DFT results

HSE06 predicts that an O vacancy near the interface of m-HfO2(001) on a-SiO2 (interface 2, 0.8 Å deep in monoclinic HfO2, 2 bonds to Hf) (remark: one site in one model; this method missed its lab check; includes rebonding) has a vertical level above the valence band of monoclinic HfO2, charge +1 to 0 of 5.49 eV, a structural relaxation energy after vertical charging, q = +1 to q = 0 of 1.28 eV, a vertical level above the valence band of monoclinic HfO2, charge 0 to +1 of 2.78 eV, a structural relaxation energy after vertical charging, q = 0 to q = +1 of 1.42 eV and a ΔQ (+1/0) of 7.2 amu^½ Å.